[r2SCAN+rVV10] RhAlCl6 [C2, No. 5]: distance between the nearest aluminum and chlorine atoms = 2.32 Å, distance between the nearest rhodium and chlorine atoms = 2.34 Å